First-principles data

compound	space group	system	method	remark	result
MoO3	Cmcm	-0.5% uniaxial strain along [010]	BEEF-vdW	doubtful: it relaxed to a cell whose proportions differ from the given one's by over 8%	E(ε) − E(0) 0.110 meV per atom; uniaxial stress σ (positive in tension) -0.109 GPa
Zn3MgO	Pm-3m	-	r2SCAN	-	density of electronic states g(E) within roughly 0.2 eV on either side of the Fermi level 0.300 states/eV per atom; elastic constant C11 70.91 GPa; elastic constant C12 85.54 GPa; elastic constant C44 27.48 GPa
Co3Pt2Ni3	R-3m	-	HSE06	doubtful: the cell isn't fully relaxed	net magnetic moment μ 1.19 μB per atom
C7H7NO3S	P-1	at 6 gigapascals	r2SCAN+D3(BJ)	without LO-TO splitting	highest phonon wavenumber at q = 0 (without LO–TO splitting) 3293 cm⁻¹
Ti2PtNiSi2	R3m	+2.4% uniaxial strain along [11-20]	HSE12s	doubtful: the result may have an error that comes from the set-up or the analysis	strong-absorption onset (α = 10 μm⁻¹) 1.771 eV; reflectance (589 nm) 52.20 %; n(589 nm) 5.768; optical constant k at λ = 589 nm 1.570; n(193 nm) 2.076; optical constant k at λ = 193 nm 2.238
Ag5Se2Cl	C2/m	-	HSE06	-	electron effective mass 0.24 m_e
C15b MgYNi4	-	-1% [110] uniaxial strain	PBEsol	-	density of electronic states g(E) within roughly 0.2 eV on either side of the Fermi level 0.852 states/eV per atom; E(ε) − E(0) 0.786 meV per atom; uniaxial stress σ (positive in tension) -1.768 GPa
Ca3Ag2Ga	P4/mmm	-	HISS	-	incompressibility 35 GPa